Calculated properties

Compound  Space group  Case  Theory  Result
ZrHf4Co  P4/mmm, tetragonal  -  HSE12  D(E) averaged from about 0.2 eV below to about 0.2 eV above EF 0.653 states/eV per atom
HfZrSiP  P-6m2, hexagonal  -  HISS  D(E) averaged from about 0.2 eV below to about 0.2 eV above EF 0.440 states/eV per atom
LaZrPd6  P4/mmm  +1.5% uniaxial strain along [100]  PBEsol  D(E) averaged from about 0.2 eV below to about 0.2 eV above EF 0.184 states/eV per atom; energy relative to the unstrained structure 2.007 meV atom⁻¹; uniaxial stress (tension positive) 2.553 GPa
IrTi7  Fm-3m, cubic  -  AM05  D(E) averaged from about 0.2 eV below to about 0.2 eV above EF 1.848 states/eV per atom